First-principles data

Calculations on a (110) slab of hafnon (HfSiO4) (7.0 Å film) with HSE06@PBE yield an ionization energy of 9.13 eV.
With SCAN, we obtain for a sheet of 2H-WTe2 (P63/mmc) (2 layers) an ionization energy of 4.73 eV.
With PBE, we obtain for the (010) surface of GeSi5 (Imm2) (11.7 Å film, hydrogen-capped) an ionization energy of 4.59 eV.
With PW91, we obtain for the (10-10) surface of 4H-SiC (P63mc) (10.7 Å film, hydrogen-capped) an ionization energy of 5.07 eV.
Calculations on an InSc2YN4(100) slab (#139) (7.0 Å film) with RPBE yield an ionization energy of 3.34 eV.
Calculations on an ordered Hf0.5Zr0.5O2(100) slab (#59) (7.1 Å film) with r2SCAN yield an ionization energy of 5.95 eV.
With LDA, we obtain for an isolated sheet of BiLiCl4 (#12) (1 layer) an ionization energy of 7.55 eV.
With PBE0+D3(BJ), we obtain for the (11-20) surface of wurtzite AgBr (P63mc) (17.4 Å film) an ionization energy of 7.34 eV. In the lab, AgBr (Fm-3m) shows an ionisation energy of 6 eV (photoemission threshold).
Calculations on a B2PSb(11-20) slab (#156) (8.7 Å film) with HSE03 yield an ionization energy of 5.08 eV.
Calculations on an InI(001) slab (#63) (4.7 Å film) with HSE06@PBE yield an ionization energy of 5.73 eV.
With PBE+D3(BJ), we obtain for a sheet of PtO2 (P63mc) (1 layer) an ionization energy of 7.00 eV.
With PBE0@PBE, we obtain for a Bi2Li2Se3S(100) slab (#44) (14.0 Å film) an ionization energy of 5.48 eV.
Calculations on a Sr2Cl2BrI(11-20) slab (#160) (9.6 Å film) with HSE06@PBE yield an ionization energy of 7.29 eV.
Calculations on an isolated sheet of PtSn2SSe5 (#8) (1 layer) with HSE06 (remark: doubtful) yield an ionization energy of 6.59 eV.
Calculations on the S_N defect in a sheet of BN (1 in 16) with PBEsol (remark: doubtful) yield an ionization energy of 2.92 eV.
Calculations on a SiO2(100) slab (#4) (13.1 Å film) with HSE06@PBE yield an ionization energy of 7.83 eV. In the lab, SiO2 (amorphous) shows an ionisation energy of 9.4 eV.
Calculations on a sheet of CrI3 with r2SCAN yield an ionization energy of 6.18 eV.
With PBE, we obtain for an isolated sheet of AlBN2 an ionization energy of 5.29 eV.
Calculations on an ordered Ga0.5Al0.5N(11-20) slab (#166) (8.8 Å film) with PBE+D3(BJ) yield an ionization energy of 4.65 eV.
With LDA, we obtain for a Si(001) slab (16.3 Å film, hydrogen-capped) an ionization energy of 4.98 eV.
With PBEsol, we obtain for a rutile HfO2(100) slab (7.2 Å film) an ionization energy of 7.56 eV.
With PBEsol, we obtain for the (110) surface of zinc-blende InSb (F-43m) (11.7 Å film) an ionization energy of 4.47 eV. When it is measured, the ionisation energy is 4.77 eV (single crystal, (110) face, 300 K, p-type, 5e14 cm-3, photoelectric emission).
Calculations on an ordered Cd0.2Hg0.8S(100) slab (#119) (8.5 Å film) with PBE yield an ionization energy of 5.68 eV.
With HSE06, we obtain for a Ga2InSb3(100) slab (#119) (8.9 Å film) an ionization energy of 4.87 eV.
With PBEsol, we obtain for a cubic K3Sb(110) slab (5.9 Å film) an ionization energy of 2.26 eV. When K3Sb (phase not stated) is measured, the ionisation energy is 2.6 eV (film, photoelectric threshold energy, photoemission threshold).
With PBE, we obtain for the (11-20) surface of CaFCl (P63/mmc) (3.9 Å film) an ionization energy of 8.07 eV.
With PBE0@PBE, we obtain for an ordered Ge0.5Si0.5O2(110) slab (#20) (10.0 Å film) an ionization energy of 9.80 eV.
Calculations on an ordered CdSe0.5Te0.5(11-20) slab (#160) (11.1 Å film) with HSE06@PBE yield an ionization energy of 5.84 eV.
With PBE+D3, we obtain for an isolated sheet of GaInSSe (#156) (1 layer) (remark: doubtful) an ionization energy of 5.96 eV.
Calculations on an ordered Mg0.75Zn0.25O(110) slab (#123) (4.2 Å film) with PBE yield an ionization energy of 4.93 eV.
Calculations on a V2CaO6(110) slab (#12) (13.7 Å film) with PBE yield an ionization energy of 7.34 eV.
Calculations on an isolated sheet of Al3BN4 with PBE+D3(BJ) yield an ionization energy of 5.35 eV.